Computed values

Compound; Space group; Functional; Result
Sm3GaO6; Cmc21; r²SCAN; "average vibrational frequency of the samarium atoms 145 cm-1; average vibrational frequency of the gallium atoms 250 cm-1; average vibrational frequency of the oxygen atoms 413 cm-1"
anti-PbCl2-type Cs2S; -; r2SCAN+rVV10; "average vibrational frequency of the cesium atoms 57 cm-1; average vibrational frequency of the sulfur atoms 142 cm-1"
Ho2CuGe4O12; P-1; r²SCAN; "average vibrational frequency of the holmium atoms 140 cm-1; average vibrational frequency of the copper atoms 204 cm-1; average vibrational frequency of the germanium atoms 301 cm-1; average vibrational frequency of the oxygen atoms 471 cm-1"
Mg2ZnWN4; I-42m; r²SCAN; "average vibrational frequency of the magnesium atoms 330 cm-1; average vibrational frequency of the zinc atoms 164 cm-1; average vibrational frequency of the tungsten atoms 200 cm-1; average vibrational frequency of the nitrogen atoms 556 cm-1"
La2GaSbO7; Imma; r²SCAN; "average vibrational frequency of the lanthanum atoms 140 cm-1; average vibrational frequency of the gallium atoms 194 cm-1; average vibrational frequency of the antimony atoms 239 cm-1; average vibrational frequency of the oxygen atoms 414 cm-1"
TbCrO4; I4122; r2SCAN+U; "average vibrational frequency of the terbium atoms 134 cm-1; average vibrational frequency of the chromium atoms 404 cm-1; average vibrational frequency of the oxygen atoms 423 cm-1"
NiPtO4; Cmmm; r2SCAN+U; "average vibrational frequency of the nickel atoms 253 cm-1; average vibrational frequency of the platinum atoms 208 cm-1; average vibrational frequency of the oxygen atoms 486 cm-1"
Ca2HfO4; Pbam; r²SCAN; "average vibrational frequency of the calcium atoms 240 cm-1; average vibrational frequency of the hafnium atoms 155 cm-1; average vibrational frequency of the oxygen atoms 414 cm-1"